Calculated properties

DFT (r2SCAN) predicts that trigonal AlGeP in P3m1 has a longitudinal e_max of 0.10 C/m², a longitudinal piezoelectric d constant maximised over direction of 0.7 pC/N, a maximum shear piezoelectric charge constant of 1.0 pC/N, an absolute value of the hydrostatic piezoelectric charge coefficient of 0.3 pC/N, a highest longitudinal piezoelectric coefficient g of 6.7 mV m/N and a max. thickness-mode k² of 0.1 %.